Task: estimate the LDA result for I at the Se position (site 4 of 8) in niobium tungsten molybdenum selenide NbW2MoSe8 (#156) (1/24 substitution).
Answer: density of electronic states g(E) within roughly 0.4 eV on either side of the Fermi level 0.283 states/eV per atom